Compound & Symmetry & Case & Method & Remark & Result & lab value \\
\hline
2H-zinc monoselenide(10$\bar{1}$0) surface & - & 10.3 Å thick & HSE06@PBE & - & calculated E$_{gap}$ 2.7 eV & bulk ZnSe (wurtzite, P63mc): band gap = 2.8 eV (0 K, direct) \\
orthorhombic Al$_{2}$InN$_{3}$ & #36 & neutral Al$_\text{In}$, relative to the pure elements, supercell of 48 atoms & SevenNet-l3i5 (machine-learned potential) & - & defect formation enthalpy ΔH$_{f}$ -2.6 eV & - \\
rhombohedral NiAl$_{6}$(11$\bar{2}$0) surface & #166 & 4.2 Å thick & r2SCAN & doubtful: it includes the strain energy of another functional's geometry & surface formation energy 1.3 J m⁻² & - \\
Cd3Hg2Se5 & I-4m2 & (100) surface, 6.5 Å film & PBEsol & - & surface formation energy 0.3 J m⁻² & - \\
orthorhombic Hf$_{2}$TiCN$_{2}$(010) surface & #44 & 6.8 Å thick & PBE & - & electronic density of states near the Fermi level (within about 0.2 eV) 0.304 states/eV per atom & - \\
orthorhombic BaAg$_{2}$SnSe$_{4}$(001) surface & #23 & 4.3 Å thick & HSE06@PBE & - & calculated direct band gap 2.568 eV & - \\
orthorhombic WGe$_{2}$SiO$_{8}$ & #35 & neutral V$_\text{O}$ (site 3 of 4), relative to the pure elements, supercell of 24 atoms & PBEsol & - & defect formation enthalpy ΔH$_{f}$ 4.7 eV & - \\
tetragonal SrAu$_{2}$As$_{2}$(100) surface & #129 & 6.8 Å thick & PBEsol & - & vacuum work function 4.3 eV & - \\